Calculated properties

Compound & Symmetry & Functional & Bulk elastic modulus [GPa] \\
\hline
TaHf$_{3}$C$_{4}$ & Pm$\bar{3}$m & r²SCAN & 269 \\